Task: estimate the RPBE//r2SCAN+rVV10 result for the reaction GaCl3(g) + NH2* → NH(GaCl2)* + HCl(g) (exchange with a surface group; the two bonds swap partners) at a surface Ga atom on otherwise bare GaN(10-10) (neighbouring N site occupied by H, cell area 1.32 nm²) (remark: not checked against measurements; other bonds change too; the saddle covers only part of the step).
Answer: overall barrier (largest rise from any state to a later one, desorption included) 2.53 eV

Q: What does rev-vdW-DF2//r2SCAN+rVV10 give for the reaction O-SiH3* + OH → O-SiH2* + H2O (hydrogen abstraction by a radical; following O-H* + SiH3(NiPr2) → O-SiH3* + HNiPr2; the grafted Si is bonded to one O of the surface) on α-cristobalite SiO2(101) slab with 4.9 single Si–OH groups per square nanometer of surface (periodic cell with a 1.63 nm² cross section) (remark: not checked against measurements; no saddle was found)?
A: The overall barrier (largest rise from any state to a later one, desorption included) is 0.59 eV.

Task: estimate the rev-vdW-DF2//r2SCAN+rVV10 result for the ligand transfer F* + SiI(CH3)3 → I* + SiF(CH3)3, which hands I to the added Al atom (originally bonded to 5 F) on α-AlF3(01-12) with one added AlF3 unit (1.92 nm² cell) (remark: r2SCAN+rVV10 missed its lab check on barriers; a higher saddle may lie on the way; a lower path may exist; the barrier may be largely the molecule's release from another site; the product has a lower form).
Answer: overall barrier (largest rise from any state to a later one, desorption included) 1.69 eV

Task: estimate the RPBE//r2SCAN+rVV10 result for the ligand transfer F* + HI → I* + HF, which hands I to a top Hf atom (originally bonded to 5 F and 1 O) on amorphous HfO2 with 6.7 F per nm² (1.19 nm² cell) (remark: r2SCAN+rVV10 missed its lab check on barriers; a more strongly bound state lies off this path; one patch of a glass that a learned potential made; the barrier may be largely the molecule's release from another site; the products lie above the transition state; the saddle covers only part of the step; the surface is metastable, as it has a lower form).
Answer: overall barrier (largest rise from any state to a later one, desorption included) 0.53 eV

Q: What does rev-vdW-DF2 give for outward fluorine transport at the (100)-oriented molybdenum surface (8 F* per cell, areal density 10.1 nm⁻², weakest-binding F emerging from its minimum-energy site ≤ 2.15 Å deep to its minimum-energy surface site, other F* staying adsorbed) (remark: not checked against measurements; a lower route may have been missed; the saddle leads to a state with another adatom moved)?
A: The overall barrier (without zero-point energy) is 0.00 eV, the zero-point correction to the barrier is -0.02 eV and the rate prefactor (300 °C) is 5.9e+12 s⁻¹.

Q: What does BEEF-vdW on rescaled rev-vdW-DF2 geometries give for near-surface diffusion of B away from the bulk in Si/Ti-terminated Ti5Si3(0001) (boron at 2.1 atoms per nm², moving from its lowest energy minimum at depths of 2.15 to 4.3 Å to its lowest at depths up to 2.15 Å) (remark: not checked against measurements)?
A: The overall barrier (without zero-point energy) is 3.12 eV.

Q: What does HSE06-D3(BJ)//r2SCAN+rVV10 give for the reaction OH* + tBuOH → OtBu* + H2O (surface group's replacement) on hydroxylated wurtzite ZnO(0001) with 5.6 bridging OH/nm² (1.08 nm² slab cell) (remark: not checked against measurements; no saddle was found; the barrier from the intact adsorbed state is unknown; the polar slab has an unscreened field; the product isn't quite the equation's)?
A: The overall barrier (largest rise from any state to a later one, desorption included) is 1.29 eV.

Task: estimate the HSE06-D3(BJ)//r2SCAN+rVV10 result for the ligand transfer F* + SiCl2(CH3)2 → Cl* + SiFCl(CH3)2, which hands Cl to a top Hf atom (originally bonded to 6 F) on HfF4(100) facet (lateral cell area of 1.52 nm²) (remark: r2SCAN+rVV10 missed its lab check on barriers; a more strongly bound state lies off this path).
Answer: overall barrier (largest rise from any state to a later one, desorption included) 1.01 eV